Computed values

interstitial carbon near the interfaces of SiO2 on the polar basal faces of 4H-SiC, 3.3 Å into the amorphous SiO2 from interface 1, the Si face, (0001), of 4H-SiC against SiO2, bonded to 1 O + 1 Si at charge +2, bonded to 1 O + 2 Si at charge -2 by HSE06 (remark: one site in one model; shallow levels aren't counted; includes a wider rearrangement of the stack) → stable charge with the Fermi level at the VBM of 4H-SiC 2 e, stable charge with the Fermi level at the CBM of 4H-SiC -1 e